Simulation summary

formula  symmetry  system  method  remark  result
aqueous-phase reaction of NH2O⁻ with Ge(GeH3)2(OH)-GeH3 (Ge cluster model) that breaks the Ge-Ge bond  -  with 3 extra explicit water molecules and 1 M etchant, via an associative route  ωB97M-V/SMD//B3LYP-D4  this method missed its lab check; ωB97M-V's barriers for Ge and SiGe are far above those from measured etch rates  ΔG‡(25 °C, largest rise from reactants or any earlier minimum) 78.9 kJ mol⁻¹; per-bond log10 TST rate (rate in s⁻¹) for 1 M etchant at T = 25 °C -1.0; log_10 of the second-order transition-state theory rate constant per bond in M⁻¹ s⁻¹ (25 °C, dilute limit) -1.0
interstitial Co in amorphous Ge2As3Se5  -  charge q = 0, average of all cells  HSE06 on r2SCAN geometries  not checked against measurements; a learned potential made the glass; the guest binds to a flaw of the glass in some cells; charge or spin leaves the guest in some cells; an electronic state is unsure; a lower path may be missing  Em (10 Å, from lowest-energy site) 1.05 eV
non-crystalline In-Ga oxide of metal composition In:Ga = 2:1  -  O atom (bonded to 3 In and 1 Ga; 3.04 Å from the defect) at interstitial H (charge -1; as H on metal; nearest metals In at 1.8 Å, In at 2.0 Å, In at 3.0 Å, In at 3.4 Å and Ga at 3.5 Å)  DFT-r2SCAN  such values missed their lab check; a learned potential made the glass; usually not the lowest form at this charge; includes a lasting rearrangement of the glass; the sign means little, as η is near 1  nuclear quadrupole coupling constant C_Q of ¹⁷O -1.47 MHz; EFG asymmetry parameter η 0.97
amorphous In-Ga-Zn oxide (In:Ga:Zn = 3:1:2)  -  O atom (neighbours Ga at 1.90 Å (which has 4 O), Zn at 2.06 Å (4 O), In at 2.10 Å (6 O), In at 2.45 Å (6 O); 3.74 Å from the defect) at interstitial H (charge -1; as H on metal; nearest metals Zn at 1.7 Å, In at 1.8 Å, In at 2.8 Å, In at 2.8 Å and Ga at 3.4 Å)  DFT-r2SCAN  not checked against measurements; a learned potential made the glass; usually not the lowest form at this charge; without the cell's charged background, about 0.2 eV higher per unit of positive charge; with the core hole its sign may differ  O 1s BE shift (initial state only) vs. mean O BE of the defect-free film -0.27 eV; initial-state O 1s core-level shift (CLS) from the same atom's binding energy in the pristine structure -0.50 eV
ZrCl4(ads) on clean Ag(111)  -  molecular adsorption, coverage 0.87 nm⁻²  rev-vdW-DF2  -  length of the shortest adsorbate-to-surface Zr-Ag bond 2.87 Å
SiHCl3/fluorinated rutile-TiO2(110) (F_t 5.2 nm⁻², F_br 5.2 nm⁻²)  -  coverage 0.87 per nm², reacted: split into SiCl3 (on O) and H (on O), 1 Si-H bond opened  r2SCAN+rVV10  not checked against measurements; electrons probably enter the slab's conduction band, so it's sensitive to the cell and method; depends on the slab's thickness; the surface is metastable, as it has a lower form; other products may be lower  energy change on reactive adsorption of the gas-phase molecule (negative if exothermic) -1.85 eV
reaction Zr(CH3)2(Cp)* → Zr(CH3)(Cp)* + CH3* on Al-terminated D023-ZrAl3(110)  -  -  RPBE//rev-vdW-DF2  this method puts whole depositions too far uphill  ΔrE for separately adsorbed species -0.57 eV
Si–O bond cleavage in SiF3-OSiH3 (a cluster model of SiO2) by HF2⁻ in aqueous solution  -  with 2 extra explicit water molecules and 1 M etchant, via an associative route  ωB97M-V/C-PCM//B3LYP-D4  this method missed its lab check; the change with temperature is unreliable; rough, as its top isn't a saddle  per-bond log10 TST rate (rate in s⁻¹) for 1 M etchant at T = 80 °C 7.0
amorphous In-Ga-Zn oxide (In:Ga:Zn = 2:1:3)  -  Ga atom (bonded to 5 O; 3.86 Å from the defect) at an O vacancy holding one H (charge -1; as H on metal; the missing O was bonded to 1 In and 3 Zn; nearest metals Zn at 2.0 Å, Zn at 2.2 Å, In at 2.2 Å, Zn at 2.4 Å and Zn at 3.2 Å)  DFT-r2SCAN  such values missed their lab check; a learned potential made the glass; it may ionize in a larger cell; metals trap two of the electrons, and in HSE06 such forms are almost never as stable as charge +1  ⁷¹Ga QCC (C_Q) -22.4 MHz; EFG asymmetry parameter η 0.26
oxygen interstitial close to the amorphous HfO2/amorphous InGa3Zn2O8 interface  -  site in a-HfO2 at 0.7 Å from interface no. 1, bound to 1 O in the +2 state and to 2 Hf plus 2 Zn in the -2 state  HISS  one site in one model; includes a wider rearrangement of the stack; not converged with the cell's size; its depth differs with its charge; the same calculation in HSE06 missed its lab check  disproportionation energy U_eff for 2 D^q → D^(q+1) + D^(q−1), q = +1 -0.09 eV; disproportionation energy U_eff for 2 D^q → D^(q+1) + D^(q−1), q = 0 1.14 eV
amorphous 3:1:1 indium-gallium-zinc oxide  -  In atom (bonded to 5 O; to 6 O without the defect; 2.58 Å from the defect) at an O vacancy holding one H (charge -1; as H on metal; the missing O was bonded to 4 In; nearest metals In at 2.2 Å, In at 2.3 Å, In at 2.5 Å, In at 2.6 Å and Ga at 3.5 Å)  DFT-r2SCAN  not checked against measurements; a learned potential made the glass; it may ionize in a larger cell; metals trap two of the electrons, and in HSE06 such forms are almost never as stable as charge +1; without the cell's charged background, about 0.2 eV higher per unit of positive charge; with the core hole its sign may differ  In 1s BE shift (initial state only) vs. mean In BE of the defect-free film 0.27 eV; initial-state In 1s core-level shift (CLS) from the same atom's binding energy in the pristine structure 0.33 eV
4H-SiC  P63mc  P on C's site next to vanadium (V, which isn't a vacancy) on Si's site, 4H polytype, charge 0, C3v symmetry, atom: the defect's P, with 3 Si and 1 V as neighbours  DFT-r2SCAN  -  on-site force constant along the stiffest axis (all other atoms fixed) 24.1 eV/Å²; middle eigenvalue of the on-site force-constant matrix with all other atoms held fixed 23.9 eV/Å²; lowest eigenvalue of the single-atom Hessian (all other atoms frozen) 22.3 eV/Å²
reaction Rh(hfac)(CO)2* → Rh(CO)2* + hfac* on Rh(211) precovered with 5.6 CO per nm²  -  1.78 nm² cell, hfac: hexafluoroacetylacetonate  harmonic transition-state theory on rev-vdW-DF2  this method missed its lab check on clean surfaces' barriers; the barrier may be too high, as the path starts above the reactants' lowest state; DFT didn't follow the whole path; may be too fast, as any rise to the separated fragments isn't counted  log10 of the forward rate coefficient in s⁻¹ at 200 °C 0.8; log10 of the forward rate coefficient in s⁻¹ at 300 °C 3.0; log10 of the forward rate coefficient in s⁻¹ at 400 °C 4.6; decadic logarithm of the reactive sticking coefficient at 300 °C in the absence of blocking by the layer 0.0
interstitial O near the interfaces of the HfO2/SiO2 stack on Si(110)  -  4.1 Å into the amorphous HfO2 from interface 3, the second interface of SiO2 with HfO2, bonded to 2 Hf + 1 O at charge 0, bonded to 3 Hf at charge -2, Fermi level at the VBM of Si, against O2 molecules  DFT-r2SCAN  one site in one model; not checked against measurements  defect formation energy in charge state 0 0.44 eV
non-crystalline In-Zn oxide of metal composition In:Zn = 2:1  -  O atom (bonded to 2 In and 2 Zn at 1.96 to 2.23 Å), defect-free, melt-quenched sample 4  LAK on r2SCAN geometries  such values missed their lab check; a learned potential made the glass  nuclear quadrupole coupling constant C_Q of ¹⁷O 1.90 MHz
2×1-reconstructed Si(001), otherwise H-terminated  -  reaction AsHC(CH3)3* → AsH2* + CH2C(CH3)2(g) (β-hydride elimination; the group's β H atom goes to the As atom that bore the alkyl) at the two atoms of one dimer (Si-AsHC(CH3)3 and Si-H), 2.36 nm² surface cell  HSE06-D3(BJ)//r2SCAN+rVV10 with a ωB97M-V cluster correction  not checked against measurements  reaction energy to the separated products 1.13 eV; surface reaction energy excluding product desorption 0.89 eV; desorption energy of the gaseous product 0.24 eV
amorphous 1:4:1 indium-gallium-zinc oxide  -  O atom (bonded to 1 In, 1 Ga and 1 Zn; 2.99 Å from the defect) at interstitial H (charge +1; as a hydroxyl; nearest metals Ga at 2.4 Å, Zn at 2.5 Å, Ga at 3.1 Å, Ga at 3.2 Å and Ga at 3.3 Å)  HSE06 on r2SCAN geometries  such values missed their lab check; a learned potential made the glass; includes a lasting rearrangement of the glass  nuclear quadrupole coupling constant C_Q of ¹⁷O 4.41 MHz
adsorbed hydrogen atom on a molybdenum (321) surface already carrying 2.4 cyclopentadienyl ligands per square nanometer  -  surface cell area 1.67 nm²  optB88-vdW//rev-vdW-DF2  the same calculation in rev-vdW-DF2 missed its lab check on clean surfaces; the layer has a lower arrangement that the search missed  energy of formation from H2(g) -0.66 eV
bare m-WO3(001)  -  band of the Mo-O stretch of O bonded to Mo (one mode per cell) at the reacting site after the step MoO2Cl2 → MoO2Cl* + Cl*, cell area 1.1 nm²  r2SCAN+rVV10  not checked against measurements; the product may have lower forms  infrared band strength per cell for out-of-plane polarisation 2.0 km/mol
non-crystalline Ga-Zn oxide of metal composition Ga:Zn = 2:1  -  O atom (bonded to 3 Ga; 2.68 Å from the defect) at an O vacancy holding one H (charge -1; as H on metal; the missing O was bonded to 2 Ga and 1 Zn; nearest metals Ga at 1.6 Å, Zn at 1.8 Å, Ga at 3.1 Å, Zn at 3.4 Å and Ga at 3.5 Å)  HSE06 on r2SCAN geometries  such values missed their lab check; a learned potential made the glass; metals trap two of the electrons  nuclear quadrupole coupling constant C_Q of ¹⁷O 6.00 MHz
Ge  Fd-3m  interstitial Pd at the 90° Shockley partial, Burgers vector 1/6⟨112⟩, line along ⟨110⟩, glide plane (111), core structure: glide set, with the double-period reconstruction, one defect per 16.1 Å of line  DFT-r2SCAN  this method missed its lab check in Si  dislocation binding energy of the defect with charge 0, positive if attractive 0.87 eV
O vacancy with added 2 H near the interface of SiO2 on Si(001) (model 3)  -  5.6 Å into the a-SiO2 from interface 1  DFT-HSE06  one site in one model; includes a wider rearrangement of the stack; not checked against measurements  binding energy (positive if bound) relative to 2 separate atoms of interstitial H 5.4 Å into the amorphous SiO2 (Fermi level at the VBM of Si) 2.29 eV; binding energy (positive if bound) relative to 2 separate atoms of interstitial H 5.4 Å into the amorphous SiO2 (Fermi level at mid-gap of Si) 3.41 eV; binding energy (positive if bound) relative to 2 separate atoms of interstitial H 5.4 Å into the amorphous SiO2 (Fermi level at the CBM of Si) 4.52 eV
O vacancy near the interface of SiO2 deposited on the polar faces of GaN  -  3.0 Å into the amorphous SiO2 from interface 1, the Ga face, (0001), of GaN against SiO2, total charge 0, reaction: Si-Si + H2O → Si-OH + H-Si  HISS + transition-state theory with a kT/h prefactor  one path at one site in one model; may include a change elsewhere in the stack; not checked against measurements  log10 of the ZPE-corrected forward rate constant in s⁻¹ at 125 °C -0.3; log10 of the ZPE-corrected forward rate constant in s⁻¹ at 400 °C 5.3; decadic logarithm of the ZPVE-corrected rate constant of the reverse reaction in s⁻¹ at 125 °C -9.8; decadic logarithm of the ZPVE-corrected rate constant of the reverse reaction in s⁻¹ at 400 °C -0.3
single Ta atom adsorbed on Au(111)  -  -  transition-state theory on r2SCAN+rVV10  this method missed its lab check on barriers; the adatom is metastable, as it's lower once it enters or rearranges the surface; the prefactor is assumed, and may be tenfold off; only a scale, as the barrier is under 3 kT  hopping rate per path in the easiest direction at 25 °C 4.1e+11 s⁻¹; hopping rate per path in the easiest direction at 100 °C 8.8e+11 s⁻¹; hopping rate per path in the easiest direction at 250 °C 2.3e+12 s⁻¹; hopping rate per path in the easiest direction at 400 °C 4.2e+12 s⁻¹